amorphous HfO2 with 6.7 OH per nm², (cyclopentadienyl)tris(dimethylamido)hafnium adsorbed on a full inhibitor layer of benzotriazole (bound by benzotriazole + OH* → C6H4N3* + H2O; 4.2 per nm²), less one molecule per cell,, 1.19 nm² cell / ωB97M-V//r²SCAN+rVV10 (remark: not checked against measurements; one patch of a glass that a learned potential made) / molecular adsorption energy (negative if bound): -0.97 eV